r²SCAN+rVV10 run on polar o-ZrO2 co-doped on the cation sublattice with Zn (3.12%) and W (3.12%), unstressed, one Zr30ZnWO64 SQS, uniform polarization inversion, polar → tetragonal → reversed polar (remark: not checked against measurements) finished: switching barrier = 34.6 meV per formula unit, energy of the reversed state relative to the start, with the dopants left in place = -1.2 meV per formula unit, spontaneous polarization (half the charge switched along c) = 52.8 μC/cm²
GGA-PBEsol run on polar orthorhombic (Pca21) HfO2 with Tb on 6.25% of the cation sites and compensating vacancies on 1.56% of the O sites, 0 GPa, one Hf30Tb2O63 quasirandom supercell, lowest of the unconstrained ferroelectric switching paths found, 32 formula units (remark: not checked against measurements) finished: switching barrier = 49.7 meV per formula unit